Computed values

PET-MAD-S 1.6 (machine-learned potential) predicts that NaCl-type mercuric telluride (under an applied pressure of 0.5 GPa) has a relative enthalpy ΔH vs. the P3221 polymorph of 94.58 meV per atom. LAK gives sulphur [Pbam] (under an applied pressure of 4.5 GPa) (remark: doubtful: it includes the strain energy of another functional's geometry) a relative enthalpy ΔH vs. the P3221 polymorph of 329.1 meV per atom.